Computed values

β-Mg₂O₇V₂ ((010) in-plane biaxial strain of -1%) was studied in r²SCAN (remark: without LO-TO splitting), where its top optical phonon equals 1047 cm-1.
Within LDA, Hg₂MgTe₄Zn (P-4m2, No. 115) (lattice parameters set to CdHg₂ZnTe₄ values) (remark: without LO-TO splitting) is found to have a top optical phonon of 274 cm-1.
Au₂LuO₆Sc (P2/m, No. 10) was studied in SevenNet-0 (machine-learned potential) (remark: without LO-TO splitting), where its top optical phonon equals 706 cm-1.
Within r²SCAN, Cu₆In₃Nb₂Ta (Cmmm, No. 65) (remark: without LO-TO splitting) is found to have a top optical phonon of 217 cm-1.